r2SCAN predicts that cubic Li2CrO4 in No. 227 has a Fröhlich coupling constant for electrons of 4.20, a Fröhlich polaron binding energy for electrons of 322.8 meV, a Fröhlich αh of 3.68, a large-polaron binding energy Ep (holes) of 280.6 meV, a clamped-ion dielectric constant ε∞ for polaron modeling of 3.58 and a static relative permittivity εs entering the polaron model of 12.3.